formula; symmetry; functional; absorption of a small sphere in water (400 to 700 nm) [μm²/μm³]; absorption of a small sphere in water (700 to 1350 nm) [μm²/μm³]
CaLaPd4In2; No. 187; r2SCAN meta-GGA; 28; 5.5
Sr3Mg2Ga9; No. 71; r2SCAN meta-GGA; 10; 5.6